compound & space group & system & functional & remark & result \\
\hline
hcp Ni & P63/mmc & -0.8% uniaxial strain along [1-100] & MACE-MPA-0 (machine-learned potential) & - & energy difference ΔE with respect to the unstrained lattice 0.517 meV/atom; tension-positive uniaxial stress -1.901 GPa \\
ordered Mg0.5Zn0.5O & #5 & +0.75% [010] uniaxial strain & MACE-MPA-0 (machine-learned potential) & - & energy difference ΔE with respect to the unstrained lattice 0.138 meV/atom; tension-positive uniaxial stress 0.488 GPa \\
InGaAlN3 & #156 & (0001) biaxial strain, ε = -1.5% & PET-MAD-S 1.6+D3(BJ) (machine-learned potential) & - & energy difference ΔE with respect to the unstrained lattice 6.560 meV/atom; average in-plane stress (tensile positive) -5.880 GPa \\
α-quartz SiO2 & P3221 & +2.4% uniaxial strain along [0001] & Tersoff (force field) & - & energy difference ΔE with respect to the unstrained lattice 1.683 meV/atom; tension-positive uniaxial stress 1.664 GPa \\
ZrMoC2 & #123 & (001) biaxial strain, ε = +1.5% & GGA-PBEsol & doubtful & energy difference ΔE with respect to the unstrained lattice 10.14 meV/atom \\
NaNdS2 & R-3m & -0.5% biaxial strain in the (0001) plane & PET-OMat-S+D3(BJ) (machine-learned potential) & - & energy difference ΔE with respect to the unstrained lattice 0.422 meV/atom; average in-plane stress (tensile positive) -0.573 GPa \\
phenacite-type Ge3N4 & - & (0001) biaxial strain, ε = +3% & GGA-PBE & - & energy difference ΔE with respect to the unstrained lattice 26.64 meV/atom; average in-plane stress (tensile positive) 10.71 GPa \\
LaYO3 & #156 & [0001] axis strained by +2%, remaining dimensions unchanged & GGA-PBEsol & - & energy difference ΔE with respect to the unstrained lattice 2.433 meV/atom; tension-positive uniaxial stress 2.939 GPa \\
Sn & #194 & (11-20) biaxial strain, ε = +1.6% & PET-MAD-S 1.6 (machine-learned potential) & - & energy difference ΔE with respect to the unstrained lattice 4.170 meV/atom; average in-plane stress (tensile positive) 1.134 GPa \\
ordered Sc0.5In0.5N & #166 & (10-10) biaxial strain, ε = +1% & PET-OMAD-S+D3(BJ) (machine-learned potential) & - & energy difference ΔE with respect to the unstrained lattice 2.756 meV/atom; average in-plane stress (tensile positive) 3.755 GPa \\
CdMn3Te4 & #160 & (0001) biaxial strain, ε = +2.4% & SevenNet-0 (machine-learned potential) & - & energy difference ΔE with respect to the unstrained lattice 6.079 meV/atom; average in-plane stress (tensile positive) 1.282 GPa \\
tetragonal LaOBiS2 & - & +1.5% [110] uniaxial strain & PET-MAD-S 1.6+D3(BJ) (machine-learned potential) & - & energy difference ΔE with respect to the unstrained lattice 2.140 meV/atom; tension-positive uniaxial stress 2.026 GPa \\
InS & - & sheet, -0.5% biaxial strain in its plane & CHGNet 0.3.0 (machine-learned potential) & - & energy difference ΔE with respect to the unstrained lattice 0.130 meV/atom; mean normal membrane stress (tension positive) -0.088 N/m \\
Lu3NiGa5 & #189 & +1% [0001] uniaxial strain & MACE-MPA-0 (machine-learned potential) & - & energy difference ΔE with respect to the unstrained lattice 0.686 meV/atom; tension-positive uniaxial stress 1.196 GPa \\
fluorite CdF2 & - & (111) biaxial strain, ε = +1.6% & PET-OMat-S+D3(BJ) (machine-learned potential) & - & energy difference ΔE with respect to the unstrained lattice 1.821 meV/atom; average in-plane stress (tensile positive) 1.350 GPa \\
zircon-type ScPO4 & - & +1% biaxial strain parallel to (001), zero out-of-plane strain & DFT-LDA & - & energy difference ΔE with respect to the unstrained lattice 2.420 meV/atom; average in-plane stress (tensile positive) 3.697 GPa \\